Simulation summary

Formula; Symmetry; Case; Theory; Remark; Surface energy [J/m²]
(100) BaCaCuO3 surface; C2/m, no. 12; 6.2 Å film; HSE06; doubtful: it includes the strain energy of another functional's geometry; 0.53